DFT results

DFT (r2SCAN) gives a gold atom occupying a chromium lattice site (Au(Cr)) in C40 CrSi2 (on 1 of 9 sublattice sites) a cell length a of 4.411 Å, a lattice constant c of 6.432 Å, a doped-site bond distance d_avg, averaged over the 10 nearest neighbours of 2.624 Å and a change in average atomic volume of 4.453 %. DFT-LDA gives a 2D sheet of VOF3 [Cmc21] (2L) a theoretical E_gap of 3.57 eV. DFT (r2SCAN) gives an aluminum atom occupying a cadmium lattice site (Al(Cd)) in ilmenite CdSnO3 (on 1 of 8 sublattice sites) a substitution energy of -2.24 eV. DFT (r2SCAN) predicts that a neutral Mo-on-Mn antisite in MoMnGaN [P-3m1] (32-atom cell, from the pure elements) (remark: doubtful: it includes the strain energy of another functional's geometry) has a formation energy of 0.22 eV.